First-principles data

Compound, Symmetry, Functional, Remark, ω_max(Γ) [cm⁻¹]
Ti5Co6Ni, Immm, EAM (force field), doubtful: it relaxed to a cell whose proportions differ from the given one's by over 8%; without LO-TO splitting, 314
V2FeGaN, P4/mmm, GGA-PBEsol, without LO-TO splitting, 693